First-principles data

We ran GGA-PBE on orthorhombic HfSi2O6 [C222] (at 12 gigapascals) and found that its V/N is 15 Å3/atom.

When monoclinic Sn5Ge3Pb2 [Cm] is calculated with PBE+D3(BJ) (remark: doubtful: it includes the strain energy of another functional's geometry), the formation energy from the elements is 0.1 eV/atom.

When Pb4SSe2Te [P3m1] is calculated with GGA-PBE, the m_e* is 0.57 m_0.

We ran r²SCAN on rhombohedral CdCs2SeSO6 [R3m] and found that its lattice parameter a is 5.760 Å, its c-axis lattice parameter is 21.02 Å, its volumetric mass density is 4.826 g/cc, its nearest-neighbor distance averaged over all atoms is 1.968 Å, its shortest bond length from S to its first coordination sphere is 1.542 Å and its longest S–X distance (X = first-shell neighbor) is 1.542 Å.

We ran GGA-PBEsol on brannerite-type manganese metavanadate [C2/m] (under biaxial strain of -3% in the (010) plane, other dimensions fixed) and found that its nearest-neighbor distance averaged over all atoms is 1.754 Å, its shortest bond length from Mn to its first coordination sphere is 1.914 Å and its longest Mn–X distance (X = first-shell neighbor) is 2.153 Å.

When trigonal ScYBN3 [P3m1] is calculated with r²SCAN (remark: without LO-TO splitting), the highest Γ-point phonon frequency is 727 cm⁻¹.

When Ni2AlO4 [Fd-3m] is calculated with DFT-LDA, the net spin moment is 0.4 Bohr magnetons per atom.

When orthorhombic GaIn2P3 [Imm2] is calculated with DFT-LDA, the m_e* is 0.07 m_0.

We ran r²SCAN on orthorhombic Ni2GeSi [Pmn2_1] and found that its density of states within about 0.2 eV of the Fermi energy is 0.243 states/eV per atom.

When VPtSe4 [C2/m] is calculated with PBE+D3(BJ), the density of states within about 0.2 eV of the Fermi energy is 0.404 states/eV per atom, the spin polarization near the Fermi level is 60.88 % and the maximum site-projected spin moment is 1.306 Bohr magnetons.

Experiment gives YB6 (Pm-3m) a Young's modulus of 383 GPa. We ran GGA-PBE on cubic yttrium hexaboride (YB6) [Pm-3m] and found that its density of states within about 0.2 eV of the Fermi energy is 0.121 states/eV per atom, its polycrystalline shear modulus in the Voigt-Reuss-Hill approximation is 78.65 GPa, its isotropic Young's modulus in the Voigt–Reuss–Hill (VRH) scheme is 204.5 GPa, its second-order elastic constant C11 is 455.1 GPa, its second-order elastic constant C12 is 28.38 GPa and its second-order elastic constant C44 is 34.17 GPa.

When orthorhombic Mo5W3 [Cmm2] is calculated with GGA-PBEsol, the computed electronic band gap is 0.0 eV.

We ran MACE-MPA-0 (machine-learned potential) on rhombohedral Ga2InScO6 [R3] (biaxial ε_∥ = +1.5%, (0001) plane) and found that its elastic strain energy is 5.476 meV/atom and its mean in-plane stress (negative in compression) is 5.132 GPa.

We ran r²SCAN on rhombohedral zinc silicon nitride (ZnSiN2) [R3m] (at 10 gigapascals) and found that its hole conductivity effective mass (directional harmonic mean) is 0.725 m_0.

We ran GGA-PBE on trigonal InScN2 [P3m1] (under biaxial strain of +3.6% in the (0001) plane, other dimensions fixed) (remark: doubtful) and found that its mean electronic dielectric constant ε_∞ is 7.454 and its direction-averaged n(0) is 2.730.

When rock-salt hafnium carbide (uniaxial [001] strain of -3%) is calculated with GGA-PBE (remark: without LO-TO splitting), the highest Γ-point phonon frequency is 531 cm⁻¹.